First-principles data

Compound & System & Theory & Remark & Clamped-ion e33 [C/m²] & Internal-relaxation part of the piezoelectric stress coefficient e33 [C/m²] & Frozen-ion elastic constant C33 [GPa] \\
\hline
lanthanum-doped Hf$_{0.5}$Zr$_{0.5}$O$_{2}$ in the polar Pca2_1 phase, La on 12.5% of cation sites with compensating V_O on 3.12% of O sites & (001) film at +2% biaxial strain, one quasi-random Hf14Zr14La4O62 cell, single domain, axis 1 the long one and 3 along the polarization as counted from fluorite & r²SCAN+rVV10 & the polar phase is strongly distorted & 0.42 & -1.64 & 395 \\